{"formula": "single S atom interacting with a free-standing graphene sheet with one C vacancy", "xc": "transition-state theory on RPBE-D3(0) on r2SCAN+rVV10 geometries", "remark": "not checked against measurements; only between two bound sites, not for getting free; rough, by a factor of ten or more; no tunnelling", "log10 of the rate constant in s⁻¹ for crossing the barrier through the sheet from the landing site at 25 °C": -34.3, "log10 of the rate constant in s⁻¹ for crossing the barrier through the sheet from the landing site at 400 °C": -8.1}
{"formula": "one molecule of HF on a suspended monolayer h-BN membrane lacking one nitrogen atom and the three atoms bonded to it (all 6 pore-rim atoms replaced by oxygen)", "xc": "transition-state theory on rev-vdW-DF2 on r2SCAN+rVV10 geometries", "remark": "not checked against measurements; rough, by a factor of ten or more; no tunnelling", "log10 of the crossing frequency in s⁻¹ through a single pore from the gas at 1 bar, 25 °C": 0.6, "log10 of the crossing frequency in s⁻¹ through a single pore from the gas at 1 bar, 400 °C": 3.3}
{"formula": "one O2 molecule on free-standing graphene with a six-atom hole (one ring) whose 6 rim atoms are replaced by N", "xc": "transition-state theory on r2SCAN+rVV10", "remark": "not checked against measurements; rough, by a factor of ten or more; no tunnelling", "log10 of the crossing frequency in s⁻¹ through a single pore from the gas at 1 bar, 25 °C": 3.6, "decadic logarithm of the pre-exponential factor for sheet penetration (s⁻¹ per opening, free-gas reference at 1 bar, 25 °C)": 4.3, "log10 of the crossing frequency in s⁻¹ through a single pore from the gas at 1 bar, 400 °C": 4.6, "decadic logarithm of the pre-exponential factor for sheet penetration (s⁻¹ per opening, free-gas reference at 1 bar, 400 °C)": 4.9}
{"formula": "one Ne atom on free-standing monolayer 1T-HfS2 with one S vacancy in the upper face", "xc": "transition-state theory on r2SCAN+rVV10", "remark": "not checked against measurements; rough, by a factor of ten or more; no tunnelling", "log10 of the crossing frequency in s⁻¹ through a single pore from the gas at 1 bar, 25 °C": -53.9, "decadic logarithm of the pre-exponential factor for sheet penetration (s⁻¹ per opening, free-gas reference at 1 bar, 25 °C)": 5.6, "log10 of the crossing frequency in s⁻¹ through a single pore from the gas at 1 bar, 400 °C": -20.5, "decadic logarithm of the pre-exponential factor for sheet penetration (s⁻¹ per opening, free-gas reference at 1 bar, 400 °C)": 5.8}
{"formula": "isolated krypton atom on freestanding graphene with a one-ring, six-atom nanopore whose 6 rim carbons are replaced by oxygen", "xc": "transition-state theory on r2SCAN+rVV10", "remark": "not checked against measurements; rough, by a factor of ten or more; no tunnelling", "log10 of the crossing frequency in s⁻¹ through a single pore from the gas at 1 bar, 25 °C": -5.9, "decadic logarithm of the pre-exponential factor for sheet penetration (s⁻¹ per opening, free-gas reference at 1 bar, 25 °C)": 5.6, "log10 of the crossing frequency in s⁻¹ through a single pore from the gas at 1 bar, 400 °C": 0.7, "decadic logarithm of the pre-exponential factor for sheet penetration (s⁻¹ per opening, free-gas reference at 1 bar, 400 °C)": 5.7}
{"formula": "one Ar atom on free-standing graphene with a six-atom hole (one ring) whose 6 rim atoms are replaced by O", "xc": "transition-state theory on rev-vdW-DF2 on r2SCAN+rVV10 geometries", "remark": "not checked against measurements; rough, by a factor of ten or more; no tunnelling", "log10 of the crossing frequency in s⁻¹ through a single pore from the gas at 1 bar, 25 °C": -1.0, "log10 of the crossing frequency in s⁻¹ through a single pore from the gas at 1 bar, 400 °C": 3.1}
{"formula": "one F atom on free-standing monolayer h-BN with a single B vacancy", "xc": "transition-state theory on rev-vdW-DF2 on r2SCAN+rVV10 geometries", "remark": "not checked against measurements; only between two bound sites, not for getting free; leaving the opening costs more; rough, by a factor of ten or more; no tunnelling", "log10 of the rate constant in s⁻¹ for crossing the barrier through the sheet from the landing site at 25 °C": -3.7, "log10 of the rate constant in s⁻¹ for crossing the barrier through the sheet from the landing site at 400 °C": 5.4}